DFT results

Q: What does r2SCAN give for an In atom (with a share of the trapped electrons; neighbours O at 2.07, 2.17 and 2.43 Å; nearest metal Zn at 2.87 Å; 2.94 Å from the defect) at an O vacancy holding one H (charge -1; as H on metal; the missing O was bonded to 1 In, 1 Ga and 2 Zn; nearest metals Ga at 1.9 Å, Zn at 2.4 Å, Zn at 2.5 Å, In at 2.9 Å and Ga at 3.4 Å) in amorphous InGaZnO4 (cooled at 270 K/ps) (remark: such values missed their lab check, which had only other elements; a learned potential made the glass; it may ionize in a larger cell; metals trap two of the electrons, and in HSE06 such forms are almost never as stable as charge +1)?
A: The quadrupole coupling C_Q of ¹¹⁵In is -435 MHz and the field-gradient asymmetry η is 0.84.

Q: What does HSE06 on r2SCAN geometries give for an In atom (with a share of the trapped electrons; neighbours O at 2.10, 2.14 and 2.14 Å; nearest metal Zn at 2.54 Å; 4.03 Å from the defect) at interstitial H (charge -1; as a hydroxyl; nearest metals Zn at 2.4 Å, In at 2.5 Å, Zn at 2.7 Å, Zn at 2.7 Å and In at 2.9 Å) in a-In–Ga–Zn–O with cation ratio In:Ga:Zn = 2:1:2 (remark: such values missed their lab check, which had only other elements; a learned potential made the glass; metals trap two of the electrons, and in HSE06 such forms are almost never as stable as charge +1; includes a lasting rearrangement of the glass)?
A: The quadrupole coupling C_Q of ¹¹⁵In is -302 MHz and the field-gradient asymmetry η is 0.48.

Q: What does LAK on r2SCAN geometries give for an In atom (bonded to 6 O; 3.84 Å from the defect) at interstitial H (charge -1; as H on metal; nearest metals Zn at 1.6 Å, In at 2.1 Å, In at 2.9 Å, In at 3.0 Å and In at 3.1 Å) in a-In–Ga–Zn–O with cation ratio In:Ga:Zn = 4:2:3 (remark: such values missed their lab check, which had only other elements; a learned potential made the glass; usually not the lowest form at this charge)?
A: The quadrupole coupling C_Q of ¹¹⁵In is -178 MHz.

Task: estimate the r2SCAN result for an In atom (bonded to 5 O; 3.06 Å from the defect) at interstitial H (charge -1; as a hydroxyl; nearest metals Ga at 2.5 Å, In at 2.6 Å, In at 2.9 Å, Ga at 3.0 Å and In at 3.1 Å) in amorphous oxide of In and Ga in the atomic ratio 3:1 (remark: such values missed their lab check, which had only other elements; a learned potential made the glass; metals trap two of the electrons, and in HSE06 such forms are almost never as stable as charge +1; the sign means little, as η is near 1).
Answer: quadrupole coupling C_Q of ¹¹⁵In 168 MHz and field-gradient asymmetry η 0.94

Task: estimate the LAK on r2SCAN geometries result for an In atom (bonded to 6 O at 2.11 to 2.35 Å) (the 2nd highest in coupling of 3 such) in a-In–Ga–Zn–O with cation ratio In:Ga:Zn = 5:1:3 (quenched, defect-free, sample ID 1) (remark: such values missed their lab check, which had only other elements; a learned potential made the glass).
Answer: quadrupole coupling C_Q of ¹¹⁵In 132 MHz

Task: estimate the LAK on r2SCAN geometries result for an In atom (bonded to 6 O at 2.12 to 2.34 Å) in In2O3 in the amorphous phase (quenched, defect-free, sample ID 3) (remark: such values missed their lab check, which had only other elements; a learned potential made the glass).
Answer: quadrupole coupling C_Q of ¹¹⁵In 185 MHz

Task: estimate the LAK on r2SCAN geometries result for an In atom (bonded to 6 O; 3.56 Å from the defect) at an O vacancy (charge 0; the missing O was bonded to 3 In and 1 Zn; nearest metals Zn at 1.5 Å, In at 2.0 Å, In at 2.4 Å, In at 2.7 Å and In at 3.4 Å) in a-In–Ga–Zn–O with cation ratio In:Ga:Zn = 3:1:2 (remark: such values missed their lab check, which had only other elements; a learned potential made the glass; includes a lasting rearrangement of the glass).
Answer: quadrupole coupling C_Q of ¹¹⁵In -90 MHz

Q: What does r2SCAN give for an In atom (bonded to 5 O; 3.46 Å from the defect) at interstitial H (charge -1; as H on metal; nearest metals Ga at 1.5 Å, In at 2.3 Å, In at 2.9 Å, In at 3.1 Å and In at 3.3 Å) in amorphous In-Ga-Zn oxide (In:Ga:Zn = 2:1:1) (remark: such values missed their lab check, which had only other elements; a learned potential made the glass; usually not the lowest form at this charge; includes a lasting rearrangement of the glass)?
A: The quadrupole coupling C_Q of ¹¹⁵In is -308 MHz and the field-gradient asymmetry η is 0.54.

Q: What does LAK on r2SCAN geometries give for an In atom (bonded to 5 O; 3.09 Å from the defect) at interstitial H (charge -1; as a hydroxyl; nearest metals In at 2.5 Å, In at 2.8 Å, In at 2.8 Å, In at 3.1 Å and In at 3.4 Å) in amorphous oxide of In and Zn in the atomic ratio 2:1 (remark: such values missed their lab check, which had only other elements; a learned potential made the glass; metals trap two of the electrons, and in HSE06 such forms are almost never as stable as charge +1; includes a lasting rearrangement of the glass)?
A: The quadrupole coupling C_Q of ¹¹⁵In is -180 MHz.

Task: estimate the r2SCAN result for an In atom (with a share of the trapped electrons; neighbours O at 2.12, 2.12 and 2.20 Å; nearest metal In at 2.79 Å; 2.3 Å from the defect) at an O vacancy holding one H (charge -1; as H on metal; the missing O was bonded to 2 In and 2 Zn; nearest metals Zn at 2.0 Å, Zn at 2.1 Å, In at 2.1 Å, In at 2.3 Å and In at 3.7 Å) in a-In–Ga–Zn–O with cation ratio In:Ga:Zn = 5:1:6 (remark: such values missed their lab check, which had only other elements; a learned potential made the glass; metals trap two of the electrons, and in HSE06 such forms are almost never as stable as charge +1; includes a lasting rearrangement of the glass).
Answer: quadrupole coupling C_Q of ¹¹⁵In -368 MHz and field-gradient asymmetry η 0.46

Task: estimate the LAK on r2SCAN geometries result for an In atom (with a share of the trapped electrons; neighbours O at 2.18, 2.19, 2.31 and 2.32 Å; nearest metal In at 2.89 Å; 3.76 Å from the defect) at interstitial H (charge -1; as a hydroxyl; nearest metals Ga at 2.3 Å, Zn at 2.4 Å, Zn at 2.5 Å, Zn at 2.5 Å and In at 3.1 Å) in a-In–Ga–Zn–O with cation ratio In:Ga:Zn = 1:1:2 (remark: such values missed their lab check, which had only other elements; a learned potential made the glass; it may ionize in a larger cell; metals trap two of the electrons, and in HSE06 such forms are almost never as stable as charge +1).
Answer: quadrupole coupling C_Q of ¹¹⁵In -292 MHz and field-gradient asymmetry η 0.14

Q: What does LAK on r2SCAN geometries give for an In atom (bonded to 6 O; to 5 O without the defect; 2.72 Å from the defect) at interstitial H (charge +1; as a hydroxyl; nearest metals Zn at 2.2 Å, In at 2.5 Å, In at 2.6 Å, In at 2.7 Å and In at 2.9 Å) in a-In–Ga–Zn–O with cation ratio In:Ga:Zn = 10:1:1 (remark: such values missed their lab check, which had only other elements; a learned potential made the glass)?
A: The quadrupole coupling C_Q of ¹¹⁵In is -157 MHz.

Q: What does HSE06 on r2SCAN geometries give for an In atom (bonded to 6 O; to 5 O without the defect; 3.67 Å from the defect) at interstitial H (charge -1; as H on metal; nearest metals In at 1.8 Å, Ga at 1.9 Å, In at 2.8 Å, In at 3.0 Å and In at 3.2 Å) in a-In–Ga–Zn–O with cation ratio In:Ga:Zn = 3:1:1 (remark: such values missed their lab check, which had only other elements; a learned potential made the glass; usually not the lowest form at this charge)?
A: The quadrupole coupling C_Q of ¹¹⁵In is -228 MHz.

Q: What does HSE06 on r2SCAN geometries give for an In atom (bonded to 6 O; 2.66 Å from the defect) at interstitial H (charge +1; as a hydroxyl; nearest metals In at 2.7 Å, In at 2.7 Å, In at 2.8 Å, In at 3.0 Å and In at 3.1 Å) in a-In–Ga–Zn–O with cation ratio In:Ga:Zn = 4:1:1 (remark: such values missed their lab check, which had only other elements; a learned potential made the glass; the structure isn't a minimum in HSE06; includes a lasting rearrangement of the glass)?
A: The quadrupole coupling C_Q of ¹¹⁵In is 152 MHz.

Task: estimate the r2SCAN result for an In atom (bonded to 6 O; 2.79 Å from the defect) at interstitial H (charge +1; as a hydroxyl; nearest metals Zn at 2.4 Å, Zn at 2.6 Å, Zn at 2.6 Å, In at 2.7 Å and Zn at 2.8 Å) in amorphous oxide of In and Zn in the atomic ratio 1:2 (remark: such values missed their lab check, which had only other elements; a learned potential made the glass).
Answer: quadrupole coupling C_Q of ¹¹⁵In -304 MHz and field-gradient asymmetry η 0.75

Q: What does HSE06 on r2SCAN geometries give for an In atom (bonded to 6 O; 3.86 Å from the defect) at interstitial H (charge -1; as H on metal; nearest metals In at 1.8 Å, Zn at 2.2 Å, Zn at 2.9 Å, Zn at 2.9 Å and Ga at 3.1 Å) in a-In–Ga–Zn–O with cation ratio In:Ga:Zn = 1:3:2 (remark: such values missed their lab check, which had only other elements; a learned potential made the glass; usually not the lowest form at this charge; includes a lasting rearrangement of the glass; the sign means little, as η is near 1)?
A: The quadrupole coupling C_Q of ¹¹⁵In is -169 MHz.